## Si: the Si(001) surface with 1 N, 3 P and 2 H added, and 3 Si removed, structure 87fc09
PBEsol results
total energy change from the initial state: -0.28 eV